- BiSbTe3 in C2/m, #12, free-standing 2D crystal, layer count 2: HSE06 ionization potential (IP) 4.98 eV
- wurtzite GaAs(11-20) surface in P63mc, #186, 4.1 Å thick layer: PBE0@PBE ionization potential (IP) 6.29 eV; vs lab value: GaAs (F-43m): ionisation energy = 5.56 eV
- wurtzite LiBr(10-10) surface, 7.2 Å thick layer: PBEsol ionization potential (IP) 7.14 eV
- Al3AsSb2(010) surface in Imm2, #44, 12.7 Å thick layer: rSCAN ionization potential (IP) 5.18 eV
- Li3Sb(11-20) surface in P63/mmc, #194, 9.1 Å thick layer: PBE ionization potential (IP) 3.77 eV; vs lab value: Li3Sb (α, Na3As type, P63/mmc): ionisation energy = 3.9 eV (photoemissive threshold)
- Ga2AlAs2Sb(11-20) surface in P3m1, #156, 4.2 Å thick layer: HSE06 ionization potential (IP) 5.64 eV
- SrI2 in Pnma, (001) surface, 12.8 Å film: PBE0@PBE ionization potential (IP) 7.91 eV
- alpha-quartz SiO2(0001) surface, 9.1 Å thick layer: PBE ionization potential (IP) 8.34 eV; vs lab value: SiO2 (amorphous): ionisation energy = 9.4 eV